Calculated properties

The (100) surface plane of Ga2Ti2Y (I4/mmm, No. 139) (6.0 Å thick film) was studied in HSE06, where its calculated band gap equals 0.00 eV.